Simulation summary

baddeleyite (zirconium dioxide), N_O-Ga_Zr, charge +1, spin 1/2, on the O site with 3 Zr at a mean 2.09 Å, about C1 symmetry, nucleus: Zr with 7 O at 2.01 to 2.38 Å and 1 N at 2.95 Å, 2.95 Å from the atom with the most spin / PBEsol on HSE06 geometries (remark: this charge is never the stable one) / quadrupolar coupling constant of ⁹¹Zr: -38.7 MHz / N↑ − N↓ in the atom's Voronoi cell: 0.008 electrons
ordered Hf0.5Zr0.5O2 [#7], point defect W_Hf, polar orthorhombic phase, Hf and Zr in alternate (001) planes, charge +1, spin 1/2, about C1 symmetry, nucleus: Zr with 7 O at 2.03 to 2.28 Å, 3.49 Å from the atom with the most spin / PBEsol on HSE06 geometries (remark: not checked against measurements) / quadrupolar coupling constant of ⁹¹Zr: 23.5 MHz